- YCoNiSi2 (I-4m2), (101) surface, ending in Ni over Si: r²SCAN WF 4.92 eV
- molybdic anhydride (MoO₃) (P6₃/m, hexagonal), Ta atom occupying a Mo lattice site: r2SCAN with HSE06 band edges spectral width of the emission at room temperature (e⁻ capture, initial q = 0) 0.78 eV
- Cu₂CdGeTe₂Se₂ (Fmm2, orthorhombic), missing Te atom, in the growth that favours it most: r2SCAN+rVV10 with HSE06 band edges (remark: further charges may be stable) formation energy (charge 0, Fermi level at VBM) 1.48 eV
- Rb₄CaBr₆(011̄2) surface (R3̄c, rhombohedral), top layer a half layer of Rb, then Br: r2SCAN+rVV10 surface energy per unit area 0.29 J m⁻²
- L21 Ru₂CrGe(111) surface, top layer Ru, then Cr, from the bulk band edges: r²SCAN ionization potential (IP) 4.00 eV
- Sm₄N₂S₃ (C2/m, monoclinic), neutral missing Sm atom, site 4i at 0.44 0 0.14, Sm-rich: r²SCAN E_f (unrelaxed) 9.68 eV, change in net magnetisation with 4f moments omitted 1 μ_B
- diamond-cubic Ge (Fd-3m), Ga on Ge's site next to interstitial O: HSE06 association energy (p-type limit, EF = Ev, positive = bound) -0.02 eV, association energy (EF = Ev + Eg/2, positive = bound) -0.02 eV, association energy (n-type limit, EF = Ec, positive = bound) -0.02 eV, association energy (neutral pair from neutral constituents, positive = bound) -0.02 eV
- TlSnPS₄(100) surface (Pna2₁, orthorhombic), top layer 2 S, then P: r2SCAN+rVV10 surface energy per unit area 0.31 J m⁻²
- SrSbAs (P21/m), (001) surface, ending in Sr over As: r2SCAN+rVV10 WF 2.18 eV
- wurtzite AlN (P63mc), Si on Al's site next to Zn on Al's site: HSE06 (+/0) donor level above the valence band 0.42 eV, (+/0) donor level below the conduction band 5.17 eV
- ordered Sn₀.₅Ge₀.₅Te (R3m, rhombohedral), missing Te atom, site 3a at 0 0 0.78: r2SCAN+rVV10 with HSE06 band edges (remark: further charges may be stable) (+/0) donor level above the valence band 0.05 eV, (+/0) donor level below the conduction band 0.23 eV
- La₃AgO₆ (P2/m, monoclinic), F atom occupying an O lattice site, site 2l at 0.5 0.25 0.5, in equilibrium with the phases into which the crystal would decompose: r2SCAN with HSE06 band edges (remark: further charges may be stable) formation energy (charge +1, Fermi level at VBM) -1.25 eV